First-principles data

LAK ΔSCF on r2SCAN geometries gives a Zn atom (neighbours O at 1.89, 1.93, 2.16 and 2.24 Å; nearest metal Ga at 2.70 Å; 2.95 Å from the defect) at an O vacancy (charge +2; the missing O was bonded to 1 In, 1 Ga and 1 Zn; nearest metals In at 2.5 Å, Zn at 2.7 Å, Ga at 2.8 Å, Zn at 3.0 Å and In at 3.1 Å) in a-InGaZnO4 at a low density of 5.24 g/cm³ (remark: not checked against measurements; a learned potential made the glass; without the cell's charged background, about 0.2 eV higher per unit of positive charge) a Zn 2p binding energy relative to the average for zinc in the defect-free film of 1.13 eV.